Calculated properties

BaCaAu2 in No. 123, (110) surface, 5.3 Å film / HSE06 (remark: doubtful: it includes the strain energy of another functional's geometry) / surface energy: 0.5 J/m2